Simulation summary

NbRh4Ge (P4/mmm)
functional: r2SCAN
bulk elastic modulus: 251 GPa

Zr2SbN2 (P-3m1)
functional: PBEsol
bulk elastic modulus: 132 GPa

MoNO7Si7Sr24 (P1)
functional: r2SCAN+rVV10
bulk elastic modulus: 50 GPa

Zr2Pt7Au (Amm2)
functional: PBEsol
bulk elastic modulus: 242 GPa

F4O4Sn3 (P21/c)
functional: r2SCAN+rVV10
bulk elastic modulus: 71 GPa

GaSe3Th (R-3)
functional: r2SCAN+D4
bulk elastic modulus: 26 GPa

BiRhO3 (Pnma)
functional: r2SCAN
bulk elastic modulus: 194 GPa

I12LiPtSc6 (R-3)
functional: r2SCAN+rVV10
bulk elastic modulus: 25 GPa